DFT results

Compound, Space group, Case, Functional, Remark, Result
alpha-quartz silicon(IV) oxide, -, "Re dopant on a Si site, spin state with total moment 2 μB for defect charge +1 and 1 μB for defect charge 0", DD-r²SCAN, "such barriers missed their lab check, and real ones can be far lower", "E_b (Marcus), electron capture, q = +1 2.17 eV"
elemental silicon (Si), -, "As-vacancy pair (As_Si–V_Si), spin state with total moment 0 μB for defect charge +1 and 1 μB for defect charge 0", HSE06, "other motions may carry the capture; such barriers missed their lab check, and real ones can be far lower", "E_b (Marcus), electron capture, q = +1 1.11 eV"
4H-carborundum, -, "Cl dopant on a C site, at the h site of C, total magnetic moment 0 μ_B for q = +3 and 1 μ_B for q = +2, metastable configuration for q = +3", r²SCAN, "other motions may carry the capture; the carrier moves to other atoms on the way, and a lower barrier may exist; such barriers missed their lab check, and real ones can be far lower", "E_b (Marcus), electron capture, q = +3 0.35 eV"
beta-gallium sesquioxide, -, "C interstitial, total magnetic moment 1 μB for q = +3 and 0 μB for q = +2, metastable configuration at q = +3", r²SCAN, "one charge is never the lowest (negative U); other motions may carry the capture; one vibration describes it poorly; from an extrapolated curve; such barriers missed their lab check, and real ones can be far lower", "E_b (Marcus), electron capture, q = +3 0.16 eV"
gallium mononitride (GaN), -, "Pb dopant on a Ga site, spin state with total moment 0 μB for defect charge +1 and 1 μB for defect charge 0", HISS, "such barriers missed their lab check, and real ones can be far lower", "E_b (Marcus), electron capture, q = +1 0.00 eV; classical thermal barrier for hole capture from the 1D configuration-coordinate model, starting charge state 0 1.86 eV; nonradiative hole capture barrier in the Marcus approximation, charge state 0 before capture 1.81 eV"
monoclinic HfO2, P21/c, "interstitial Ru, net spin 0 μB at charge 0 and 1 μB at charge -1, in a metastable form at charge 0", HISS, "a lower electronic state was found; one charge is never the lowest (negative U); the host also self-traps holes; such barriers missed their lab check, and real ones can be far lower", "nonradiative hole capture barrier in the Marcus approximation, charge state -1 before capture 1.96 eV"
beta-trisilicon tetranitride, -, "Rh dopant on a Si site, spin state with total moment 1 μB for defect charge 0 and 2 μB for defect charge -1", HISS, "the carrier changes its orbital on the way; such barriers missed their lab check, and real ones can be far lower", "nonradiative hole capture barrier in the Marcus approximation, charge state -1 before capture 0.79 eV"
InGaZnO4, P2/m, "P on O's site, with its cations ordered, on the O site with 3 In + 1 Zn neighbours at a mean 2.12 Å, net spin 1 μB at charge +6 and 0 μB at charge +5", r²SCAN, "it has rearranged away from the named sites; one charge is never the lowest (negative U); an unsure charge correction; one charge would lose its carrier to a band; from an extrapolated curve; such barriers missed their lab check, and real ones can be far lower", "E_b (Marcus), electron capture, q = +6 0.65 eV; nonradiative hole capture barrier in the Marcus approximation, charge state +5 before capture 0.58 eV"
zinc-blende GaP, F-43m, "Tc on Ga's site, net spin 0 μB at charge 0 and 1 μB at charge -1", DD-r²SCAN, "such barriers missed their lab check, and real ones can be far lower", "E_b (Marcus), electron capture, q = 0 0.28 eV"
monoclinic zirconium(IV) oxide, -, "Zr-site vacancy, total magnetic moment 0 μB for q = -2 and 1 μB for q = -3, metastable configuration at q = -2", HISS, "one charge is never the lowest (negative U); a lower electronic state was found; one vibration describes it poorly; the host also self-traps holes; from an extrapolated curve; such barriers missed their lab check, and real ones can be far lower", "nonradiative hole capture barrier in the Marcus approximation, charge state -3 before capture 0.17 eV"